1. In2AlAs3 in C2: vdW-DF2 (remark: doubtful: it includes the strain energy of another functional's geometry) ΔHf -0.30 eV/atom
2. Cd2Zn3TeSSe3 in Pm: N12 ΔHf -0.53 eV/atom
3. ordered Ba1.5Sr1.5Au2Zn2As4 in #12: N12 (remark: doubtful: it includes the strain energy of another functional's geometry) ΔHf -0.65 eV/atom
4. Li4AgCu in #38: DFT (LDA) (remark: doubtful: it includes the strain energy of another functional's geometry) ΔHf -0.06 eV/atom
5. Ca4SnGeTe6 in C2/m: hybrid DFT (HSE06) ΔHf -1.25 eV/atom
6. ScZrGa4 in Imm2: DFT-PBEsol ΔHf -0.63 eV/atom
7. ordered In0.2Ga0.8P0.6As0.4 in #44: DFT (LDA) (remark: doubtful: it includes the strain energy of another functional's geometry) ΔHf -0.32 eV/atom
8. ordered Cd0.2Hg0.8Se0.4S0.6 in #5: DFT (LDA) (remark: doubtful: it includes the strain energy of another functional's geometry) ΔHf -0.31 eV/atom
9. HfTiZnN in #63: DFT-PBEsol ΔHf -1.18 eV/atom
10. GaAl2P2Sb in #119: hybrid DFT (HSE06) (remark: doubtful: it includes the strain energy of another functional's geometry) ΔHf -0.44 eV/atom
11. LuMoN3 in #161: DFT (LDA) (remark: doubtful: it includes the strain energy of another functional's geometry) ΔHf -1.17 eV/atom
12. Ti2TaGe in #123: r2SCAN+SOC ΔHf -0.40 eV/atom
13. Ba2Pd4As2BiSb in #63: LAK (remark: doubtful: it includes the strain energy of another functional's geometry) ΔHf -0.69 eV/atom
14. corundum-type Ga2O3: optB88-vdW (remark: doubtful: it includes the strain energy of another functional's geometry) ΔHf -2.00 eV/atom; vs expt.: Ga2O3 (C2/m): formation enthalpy = -1079 kJ/mol
15. Cu3NiTe3Se in #160: MACE-MPA-0 (machine-learned potential) ΔHf -0.10 eV/atom
16. Ag3VTe4 in #215: vdW-DF3-opt2 (remark: doubtful: it includes the strain energy of another functional's geometry) ΔHf -0.05 eV/atom
17. TaNbSnO6 in C2: hybrid DFT (HSE06) ΔHf -2.51 eV/atom
18. Hf3TaSb4 in R3: DFT-PBEsol ΔHf -0.48 eV/atom
19. Ta3Zr3GaBi2 in P-62m: SCAN (remark: doubtful: the cell's symmetry or starting geometry may have kept it from a lower structure) ΔHf -0.24 eV/atom
20. ScHfIrCu in #216: DFT (r2SCAN) ΔHf -0.69 eV/atom
21. Sc6Sn2N in #225: hybrid DFT (HSE06) (remark: doubtful: it includes the strain energy of another functional's geometry) ΔHf -0.88 eV/atom
22. KTlCdSnTe4 in #23: vdW-DF-cx (remark: doubtful: it includes the strain energy of another functional's geometry) ΔHf -0.45 eV/atom
23. Y2CI2 in #166: rSCAN (remark: doubtful: it includes the strain energy of another functional's geometry) ΔHf -1.30 eV/atom
24. CaZnSiGeN4 in #82: RPA@r2SCAN (remark: doubtful: it includes the strain energy of another functional's geometry) ΔHf -0.73 eV/atom